First-principles data

1. Br1 Cd2 Cl3 F2 K2 [Pm, monoclinic]: r²SCAN KCdFCl2–KCdFBr2 mixing energy (P21/m endmembers as reference) 3.429 meV/atom